Computed values

transition-state theory on RPBE-D3(0) on r²SCAN+rVV10 geometries run on isolated S atom on free-standing 1L h-BN with a hexagonal six-atom pore whose 6 rim atoms are each bonded to one H (remark: not checked against measurements; bonds of the sheet break open; the atom probably desorbs more easily than it passes; rough, by a factor of ten or more; no tunnelling) finished: log10 k (k in s⁻¹) for crossing the sheet's penetration barrier at 25 °C, starting from the landing site = -17.8, log10 k (k in s⁻¹) for crossing the sheet's penetration barrier at 400 °C, starting from the landing site = -1.0
transition-state theory on RPBE-D3(0) on r²SCAN+rVV10 geometries run on one H atom on free-standing monolayer 1H-WS2 with a double S vacancy spanning both faces at minimum separation (remark: not checked against measurements; only between two bound sites, not for getting free; leaving the opening costs more; rough, by a factor of ten or more; no tunnelling) finished: log10 k (k in s⁻¹) for crossing the sheet's penetration barrier at 25 °C, starting from the landing site = 2.1, log10 k (k in s⁻¹) for crossing the sheet's penetration barrier at 400 °C, starting from the landing site = 8.3
transition-state theory on HSE06-D3(BJ) on r²SCAN+rVV10 geometries run on one S atom on free-standing monolayer 1H-WSe2 with a double Se vacancy spanning both faces at minimum separation (remark: not checked against measurements; bonds of the sheet break open; only between two bound sites, not for getting free; assumes that the spin changes freely; leaving the opening costs more; rough, by a factor of ten or more; no tunnelling) finished: log10 k (k in s⁻¹) for crossing the sheet's penetration barrier at 25 °C, starting from the landing site = -20.7, log10 k (k in s⁻¹) for crossing the sheet's penetration barrier at 400 °C, starting from the landing site = -2.1
transition-state theory on rev-vdW-DF2 on r²SCAN+rVV10 geometries run on one B atom on free-standing pristine monolayer 1H-WS2 (remark: not checked against measurements; bonds of the sheet break open; only between two bound sites, not for getting free; rough, by a factor of ten or more; no tunnelling) finished: log10 k (k in s⁻¹) for crossing the sheet's penetration barrier at 25 °C, starting from the landing site = 6.2, log10 k (k in s⁻¹) for crossing the sheet's penetration barrier at 400 °C, starting from the landing site = 10.0
transition-state theory on rev-vdW-DF2 on r²SCAN+rVV10 geometries run on one F atom on free-standing graphene with a four-atom hole (one C and its three neighbours) whose 6 rim atoms each carry one H (remark: not checked against measurements; only between two bound sites, not for getting free; leaving the opening costs more; rough, by a factor of ten or more; no tunnelling) finished: log10 k (k in s⁻¹) for crossing the sheet's penetration barrier at 25 °C, starting from the landing site = 1.9, log10 k (k in s⁻¹) for crossing the sheet's penetration barrier at 400 °C, starting from the landing site = 8.2
transition-state theory on RPBE-D3(0) on r²SCAN+rVV10 geometries run on one Xe atom on freestanding graphene perforated by a six-carbon, single-hexagon pore (remark: not checked against measurements; rough, by a factor of ten or more; no tunnelling) finished: log10(rate/s⁻¹) for single-pore barrier crossing from the gas (p = 1 bar, T = 25 °C) = -2.3, log10(rate/s⁻¹) for single-pore barrier crossing from the gas (p = 1 bar, T = 400 °C) = 2.4
transition-state theory on RPBE-D3(0) on r²SCAN+rVV10 geometries run on one NO molecule interacting with a free-standing graphene sheet with a ring hexavacancy whose 6 edge atoms are each bonded to one H atom (remark: not checked against measurements; a lower site may be missing; rough, by a factor of ten or more; no tunnelling) finished: log10(rate/s⁻¹) for single-pore barrier crossing from the gas (p = 1 bar, T = 25 °C) = -16.1, log10(rate/s⁻¹) for single-pore barrier crossing from the gas (p = 1 bar, T = 400 °C) = -4.5
transition-state theory on r²SCAN+rVV10 run on one He atom on free-standing graphene with a trivacancy (remark: not checked against measurements; assumes that the spin changes freely; rough, by a factor of ten or more; no tunnelling) finished: log10(rate/s⁻¹) for single-pore barrier crossing from the gas (p = 1 bar, T = 25 °C) = -17.1, log₁₀ of the preexponential factor A in s⁻¹ for crossing the membrane, per opening, from gas at 25 °C and 1 bar = 5.8, log10(rate/s⁻¹) for single-pore barrier crossing from the gas (p = 1 bar, T = 400 °C) = -3.8, log₁₀ of the preexponential factor A in s⁻¹ for crossing the membrane, per opening, from gas at 400 °C and 1 bar = 6.3
transition-state theory on RPBE-D3(0) on r²SCAN+rVV10 geometries run on one Ar atom on free-standing monolayer 1H-WS2 with a vacancy of one W and three of its S neighbours (cut from the upper face) (remark: not checked against measurements; the defect has reconstructed, with an atom moved to another site; rough, by a factor of ten or more; no tunnelling) finished: log10(rate/s⁻¹) for single-pore barrier crossing from the gas (p = 1 bar, T = 25 °C) = -64.8, log10(rate/s⁻¹) for single-pore barrier crossing from the gas (p = 1 bar, T = 400 °C) = -25.3
transition-state theory on HSE06-D3(BJ) on r²SCAN+rVV10 geometries run on isolated Se atom on free-standing pristine single-layer 1H-MoS2 (remark: not checked against measurements; bonds of the sheet break open; the guest pulls one of the sheet's atoms from its place; the atom probably desorbs more easily than it passes; rough, by a factor of ten or more; no tunnelling) finished: log10 k (k in s⁻¹) for crossing the sheet's penetration barrier at 25 °C, starting from the landing site = -104.7, log10 k (k in s⁻¹) for crossing the sheet's penetration barrier at 400 °C, starting from the landing site = -40.0
transition-state theory on r²SCAN+rVV10 run on single S atom, free-standing graphene, 21.8° tilt grain boundary of 5- and 7-rings (remark: not checked against measurements; bonds of the sheet break open; a lower site may be missing; the atom probably desorbs more easily than it passes; rough, by a factor of ten or more; no tunnelling) finished: log10 k (k in s⁻¹) for crossing the sheet's penetration barrier at 25 °C, starting from the landing site = -77.0, log10 of the prefactor for crossing the barrier through the sheet in s⁻¹, from where it lands, 25 °C = 11.9, log10 k (k in s⁻¹) for crossing the sheet's penetration barrier at 400 °C, starting from the landing site = -27.3, log10 of the prefactor for crossing the barrier through the sheet in s⁻¹, from where it lands, 400 °C = 12.1